Calculated properties

α-cristobalite SiO₂(101) slab bearing 4.9 single silanols (≡Si-OH) per square nanometer of surface, band of the rock of CH3 bonded to Si (the highest in wavenumber of 3 such; 3 modes per cell) at the reacting site before the step O-SiMe3* + AlMe3 → O-AlMe2* + SiMe4 (earlier: SiMe3(NMe2) binds at O-H and loses NMe2 as HNMe2), cell area 1.6 nm²
functional: DFT-PBEsol
remark: not checked against measurements
out-of-plane IR intensity per cell: 40 km/mol